{"compound": "NH₂/NH-terminated β-Si₃N₄(0001) (6.0 NH₂ nm⁻², 6.0 NH nm⁻²)", "system": "gain peak (mostly the N-H stretch of hydrogen-bonded NH2 bonded to Si; the lower in wavenumber of 2 such) in the infrared difference spectrum (after less before, reacting groups only, field normal to the surface, 20 cm-1 line width) of the step N-Hf(NH2)(NMe2)2* + NH3 → N-Hf(NH2)2(NMe2)* + HNMe2 (earlier: Hf(NMe2)4 binds at N-H and loses NMe2 as HNMe2, then NH3 replaces the grafted group's NMe2 with NH2, releasing HNMe2), 1.5 nm² cell", "method": "r2SCAN+rVV10", "remark": "not checked against measurements; the product may have lower forms", "increase in infrared intensity per cell (equivalent single line of the same height) [km/mol]": 55}
{"compound": "α-cristobalite SiO2(101) with 4.9 single silanols per nm²", "system": "gain peak (mostly the O-H stretch of OH bonded to Si) in the infrared difference spectrum (after less before, reacting groups only, field normal to the surface, 20 cm-1 line width) of the step Y-O-H* + HfCl4 → Y-O-HfCl3* + HCl (earlier: YCp3 binds at O-H and loses Cp as CpH, then H2O replaces the grafted group's Cp with OH, releasing CpH (twice)), 1.6 nm² cell", "method": "r2SCAN+rVV10", "remark": "not checked against measurements; one OH had gained or lost an atom beforehand, which the equation doesn't show; noisy force constants; the product may have lower forms", "increase in infrared intensity per cell (equivalent single line of the same height) [km/mol]": 38}